Computed values

With r²SCAN, we obtain for Sc₅Ru₆Si (Immm) a volume-normalised absorption cross-section of a small spherical particle in water over 400–700 nm of 14 μm²/μm³ and a volume-normalised absorption cross-section of a small spherical particle in water over 700–1350 nm of 7.8 μm²/μm³.
Calculations on BaGaSi (P6₃/mmc) with r²SCAN yield a volume-normalised absorption cross-section of a small spherical particle in water over 400–700 nm of 12 μm²/μm³ and a volume-normalised absorption cross-section of a small spherical particle in water over 700–1350 nm of 7.6 μm²/μm³.
Calculations on B2 plutonium monotelluride with r2SCAN+rVV10 yield a volume-normalised absorption cross-section of a small spherical particle in water over 400–700 nm of 9.9 μm²/μm³ and a volume-normalised absorption cross-section of a small spherical particle in water over 700–1350 nm of 7.8 μm²/μm³.
With r²SCAN, we obtain for SrPdCuGa2 (P4/nmm) a volume-normalised absorption cross-section of a small spherical particle in water over 400–700 nm of 29 μm²/μm³ and a volume-normalised absorption cross-section of a small spherical particle in water over 700–1350 nm of 3.8 μm²/μm³.